Computed values

DFT-r2SCAN run on Ba₄Zn₃CdSn₄ intermetallic (Imm2) finished: electronic density of states near the Fermi level (within about 0.4 eV) = 0.284 states/eV per atom, max. Γ phonon freq. (computed cell) = 179.0 cm⁻¹
MS-B86bl run on ZrScInAl intermetallic (I4/mmm) finished: electronic density of states near the Fermi level (within about 0.4 eV) = 0.771 states/eV per atom, mixing enthalpy with respect to P4/mmm Zr₂InAl and P4/mmm Sc₂InAl = 25.38 meV per atom
DFT-PBEsol run on WFe2ScN (P4/mmm) finished: electronic density of states near the Fermi level (within about 0.4 eV) = 0.854 states/eV per atom, Hill-averaged shear modulus G_H = 90.94 GPa, VRH Young's modulus = 236.6 GPa, max. Γ phonon freq. (computed cell) = 787.3 cm⁻¹, max. atomic spin moment m_s = 1.461 μB, polycrystalline Poisson's ratio ν (Hill average) = 0.301
DFT-PBEsol run on SrCe₃Hg₄ intermetallic (Im3̄m) finished: electronic density of states near the Fermi level (within about 0.4 eV) = 3.726 states/eV per atom, spin polarisation in the vicinity of the Fermi level = 64.92 %, max. atomic spin moment m_s = 0.935 μB, mixing enthalpy with respect to Pm3̄m CeHg and Pm3̄m SrHg = 22.8 meV per atom
DFT (LDA) run on Ti₃Sn intermetallic (Cmcm) finished: electronic density of states near the Fermi level (within about 0.4 eV) = 1.199 states/eV per atom
OFR2 run on Zr3Rh2Cu (P4/mmm) finished: electronic density of states near the Fermi level (within about 0.4 eV) = 0.841 states/eV per atom
DFT-PBEsol run on Sc₄Cu₃Ru intermetallic (Im3̄m) finished: electronic density of states near the Fermi level (within about 0.4 eV) = 0.699 states/eV per atom, Hill-averaged shear modulus G_H = 46.90 GPa, VRH Young's modulus = 123.5 GPa, max. Γ phonon freq. (computed cell) = 251.2 cm⁻¹, mixing enthalpy with respect to Pm3̄m ScRu and Pm3̄m ScCu = -21.39 meV per atom, polycrystalline Poisson's ratio ν (Hill average) = 0.317
SG4 run on Pd₅Al₇ intermetallic (I4mm) finished: electronic density of states near the Fermi level (within about 0.4 eV) = 0.328 states/eV per atom